Simulation summary

crystal & symmetry & method & ΔH_f [eV/atom] \\
\hline
CaAgSeCl & R-3m & rVV10 & -1.49 \\
MgO2Sr & P3_121, #152 & DFT-r2SCAN & -2.85 \\
BaAuIn5 & P4/mmm & DFT-PBEsol & -0.30 \\
B2NaNbO6 & R-3, #148 & DFT-PBEsol & -2.50 \\